Computed values

Within r2SCAN, Pt2IrO6 in P2/m, no. 10 is found to have an enthalpy of formation of -0.7 eV atom⁻¹.

CuGaO3 in P21/c, no. 14 was studied in r2SCAN, where its enthalpy of formation equals -1.3 eV atom⁻¹.

Cu6ZnSn in P-1, no. 2 was studied in r2SCAN, where its enthalpy of formation equals 0.0 eV atom⁻¹.

Within r2SCAN, Cu2VO5 in Pnma, no. 62 is found to have an enthalpy of formation of -1.4 eV atom⁻¹.

Within r2SCAN, Fe14CoGaGe4 in I-4, no. 82 is found to have an enthalpy of formation of 0.0 eV atom⁻¹.

Cr2Ga3Si in Fmmm, no. 69 was studied in r2SCAN, where its enthalpy of formation equals 0.0 eV atom⁻¹.

Within r2SCAN, Ag5PO4 in Pmn21, no. 31 is found to have an enthalpy of formation of -1.0 eV atom⁻¹.

Ba3SiSe5 in I4/mcm, no. 140 was studied in SCAN, where its enthalpy of formation equals -1.8 eV atom⁻¹.

ZrFe2Si2 in I4/mmm, no. 139 was studied in PBEsol, where its enthalpy of formation equals -0.7 eV atom⁻¹.

Within r2SCAN, MnAl9Si2 in P-3m1, no. 164 is found to have an enthalpy of formation of 0.0 eV atom⁻¹.

Within r2SCAN, MgSi in P21/m, no. 11 is found to have an enthalpy of formation of 0.0 eV atom⁻¹.

Within HSE06, La2CuTiO6 in C2/c is found to have an enthalpy of formation of -2.9 eV atom⁻¹.